First-principles data

| Compound | Symmetry | System | Theory | Remark | Result |
|---|---|---|---|---|---|
| Hf4Zr3C2N5 | I4mm | phosphorus replacing nitrogen (site 5 of 5), 20% P | r2SCAN | - | unit cell dimension a 3.290 angstrom; cell length c 34.36 angstrom; mean dopant–neighbour distance over the 6 closest atoms 2.612 angstrom; change in cell volume per atom 10.27 % |
| Mn4Pd5Ag | P4/mmm | iron replacing manganese (next to 1 Ag, 5 Mn and 8 Pd), 12.5% Fe | r2SCAN | not the ground state | unit cell dimension a 3.155 angstrom; cell length c 15.23 angstrom; mean dopant–neighbour distance over the 14 closest atoms 2.847 angstrom; change in cell volume per atom -0.668 % |
| stannite-type Cu2ZnGeS4 | - | tellurium replacing zinc, 1 in 5 | r2SCAN | - | unit cell dimension a 5.388 angstrom; cell length c 10.51 angstrom; mean dopant–neighbour distance over the 4 closest atoms 2.777 angstrom; change in cell volume per atom 3.007 % |
| Ti2FeIr | P4/mmm | cobalt replacing iron, 1 in 8 | PBEsol | - | unit cell dimension a 2.979 angstrom; cell length c 6.130 angstrom; mean dopant–neighbour distance over the 8 closest atoms 2.555 angstrom; change in cell volume per atom 0.111 % |
| TaW3Se6Te2 | Pmm2 | Bi substituting for W (site 2 of 3), 1 in 6 | rVV10 | - | unit cell dimension a 3.567 angstrom; unit-cell parameter b 13.17 angstrom; cell length c 6.193 angstrom; mean dopant–neighbour distance over the 6 closest atoms 2.837 angstrom; change in cell volume per atom 4.953 % |
| PtTeCl2 | P21/m | - | r²SCAN+rVV10 | - | unit cell dimension a 7.485 angstrom; unit-cell parameter b 3.711 angstrom; cell length c 7.849 angstrom |
| LaY5N6 | C2/m | - | r2SCAN | - | unit cell dimension a 6.088 angstrom; unit-cell parameter b 10.55 angstrom; cell length c 6.080 angstrom |
| TiTe | Pnma | bromine replacing tellurium, 1 in 16 | r2SCAN | - | unit cell dimension a 6.831 angstrom; unit-cell parameter b 3.763 angstrom; cell length c 6.684 angstrom; mean dopant–neighbour distance over the 6 closest atoms 2.847 angstrom; change in cell volume per atom -0.418 % |